Computed values

Ca2PdAgP2 (space group P-6m2) by r2SCAN -> ΔHf -0.98 eV/atom
As3NY4 (space group Pm-3m, #221) by HSE06 -> ΔHf -1.50 eV/atom
Sr2PtAuZn2Si4 (space group C222) by HSE06 -> ΔHf -0.54 eV/atom
Cd6O8Sn (space group Fm-3m, #225) by rSCAN (remark: doubtful: it includes the strain energy of another functional's geometry) -> ΔHf -1.39 eV/atom
WMo3N4 (space group Pmm2) by HSE06 (remark: doubtful: it includes the strain energy of another functional's geometry) -> ΔHf -0.20 eV/atom
Ba2C3CdN6 (space group C2/m, #12) by BLYP -> ΔHf -0.71 eV/atom
CaCl4Pb (space group P4/mmm, #123) by r²SCAN-L -> ΔHf -1.97 eV/atom
CaS5Zn4 (space group I-4m2, #119) by SCAN (remark: doubtful: it includes the strain energy of another functional's geometry) -> ΔHf -1.15 eV/atom
NiSbSn (space group F-43m, #216) by HSE06 (remark: doubtful: it includes the strain energy of another functional's geometry) -> ΔHf -0.11 eV/atom
Cu3Pd (space group P63/mmc, #194) by BEEF-vdW (remark: doubtful: it includes the strain energy of another functional's geometry) -> ΔHf -0.07 eV/atom
RuSn2 (space group I4/mcm) by HSE06 -> ΔHf -0.20 eV/atom
delafossite copper gallium oxide (space group R-3m, #166) by WC (remark: doubtful: it includes the strain energy of another functional's geometry) -> ΔHf -1.36 eV/atom
TiZrSn2P2 (space group P4mm) by r²SCAN+D3(BJ)-ATM -> ΔHf -0.45 eV/atom
Ca2O8SeW (space group I-4, #82) by LDA -> ΔHf -2.50 eV/atom
CuAlSe2 (space group P42/m) by r2SCAN -> ΔHf -0.63 eV/atom
MgNi4Zr (space group F-43m, #216) by LAK (remark: doubtful: it includes the strain energy of another functional's geometry) -> ΔHf -0.28 eV/atom